Simulation summary

Within DFT-r2SCAN, Zr6Tc3Ni13Si7 (space group R3m) is found to have a V/N of 13 Å³/atom. N₃O₂PSrY₂ (space group Fmm2, No. 42) was studied in DFT-r2SCAN, where its V/N equals 13 Å³/atom. Within DFT-r2SCAN, Li6UHf2N6 (space group P-31m) is found to have a max. atomic moment of 1.32 μB, a magnetization of 0.00 T and a min(E_non-FM) − EFM of -15 meV per magnetic atom. In₃O₂Pr₇ (space group Cmmm, No. 65) was studied in DFT-r2SCAN, where its bulk modulus equals 66 GPa. Bi₂MgO₆ (space group P3̄1m, No. 162) was studied in DFT-r2SCAN, where its V/N equals 13 Å³/atom. Within r2SCAN+U, GaO₄V (space group P1̄, No. 2) is found to have a bulk modulus of 104 GPa. AlHf₄In₂N₂ (space group P6₃/mmc, No. 194) was studied in r2SCAN+rVV10, where its magnetization M equals 0.0 Bohr magnetons per atom. Within r2SCAN+rVV10, the (01-11) surface of CuAlS2 (space group P3m1) is found to have a γ_surf of 0.6 J m⁻².